DFT results

Task: estimate the rev-vdW-DF2 result for the band of the symmetric Ru-C stretch of CH3 bonded to three Ru (one mode per cell) at the reacting site after the step InMe3 → InMe2* + Me* on bare Ru(0001) (1.0 nm² cell) (remark: not checked against measurements; the product may have lower forms).
Answer: IR band intensity per simulation cell (electric field along the surface normal) 0.1 km/mol

Task: estimate the DFT-PBEsol result for the band of the bend of OH bonded to Si (mixed with the Si-O stretch of OH bonded to Si; the lower in wavenumber of 2 such; one mode per cell) at the reacting site before the step O-HfCl3* + iPrOH → O-HfCl2(OiPr)* + HCl (earlier: HfCl4 binds at O-H and loses Cl as HCl) on α-cristobalite SiO$_2$(101) slab bearing 4.9 single silanols (≡Si-OH) per square nanometer of surface (1.6 nm² surface cell) (remark: not checked against measurements; rough, from few k-points).
Answer: integrated IR absorption intensity per cell, summed over both in-plane polarisations 11 km/mol